DFT results

Task: estimate the transition-state theory on optB88-vdW//r2SCAN+rVV10 result for the reaction [C5H7O2]* + Hf(NMe2)4 → NMe2* + [C5H7O2]Hf(NMe2)3* (Hf(NMe2)4 = tetrakis(dimethylamido)hafnium) at a full inhibitor layer of acetylacetone (enol) (bound by Hacac → C5H7O2* + ½ H2; 3.3 per nm²) on bare Mo(110) (1.54 nm² cell, gas at 10 Pa) (remark: not checked against measurements; a higher saddle may lie on the way; an unconfirmed saddle; the product can fall back, so it assumes a further step that takes 1 s; with estimated vibrations).
Answer: log10 of the site-normalised net rate (s⁻¹) at 150 °C, parallel reactions not considered -30.0, log10 of the site-normalised net rate (s⁻¹) at 250 °C, parallel reactions not considered -26.5 and log10 of the site-normalised net rate (s⁻¹) at 350 °C, parallel reactions not considered -25.3

Q: What does r2SCAN on HSE06 geometries give for the Y<sub>Si</sub> defect in 4H-SiC (4H polytype, charge 0, spin 1/2, on the quasi-cubic site of Si, about Cs symmetry, nucleus: Y with 5 C at 2.20 to 2.91 Å, part of the defect, 2.23 Å from the atom with the most spin)?
A: The Voronoi spin population of the atom is 0.086 electrons.

Q: What does G0W0@r2SCAN + r2SCAN relaxation energies give for the F<sub>i</sub> defect in cubic BAs (space group F-43m) (remark: a lower state may be missing; a charge may not be stable; not converged with the cell's size; not checked against measurements)?
A: The (0/+1) level relative to the valence band maximum is 0.94 eV.

Q: What does PBEsol with a finer k-mesh on r2SCAN+rVV10 geometries give for a short-circuited Ru(0001)/wurtzite GaN(0001)/Ru(0001) capacitor (8 cation planes thick, hcp Ru strained to fit the film, abrupt single-domain model) (remark: the same calculation in r2SCAN+rVV10 missed its lab check; includes any change in the interface's bonding)?
A: The electron barrier with polarization pointing away from the electrode minus that with it pointing toward the electrode is -0.47 eV.